Computed values

Task: estimate the r2SCAN+rVV10 result for C18H20Au2N8 in P-1.
Answer: K/G 2.39, compressional wave velocity 3.13 km/s, shear wave velocity 1.62 km/s, v_m 1.81 km/s, Debye temperature 253 K and κ_min 0.78 W/mK